DFT results

Crystal; Symmetry; System; Functional; Result
NiGe₂; #64; +2% isotropic strain within the (010) plane; GGA-PBEsol; "density of states within about 0.4 eV of the Fermi energy 0.380 states/eV per atom; average of the two in-plane principal stresses (tension taken as positive) 4.560 GPa"
MnCr2GeS6; R3; R3 order with 75% unlike pairs; r2SCAN-L; "density of states within about 0.4 eV of the Fermi energy 0.349 states/eV per atom; DOS spin polarization near EF 35.29 %; largest local magnetic moment (spin contribution) 4.013 Bohr magnetons"
RuCo₂CuRh₂Al₆; #25; -; HSE; density of states within about 0.4 eV of the Fermi energy 0.251 states/eV per atom
SnSi₅CGe₅; #156; -; MS0; density of states within about 0.4 eV of the Fermi energy 0.095 states/eV per atom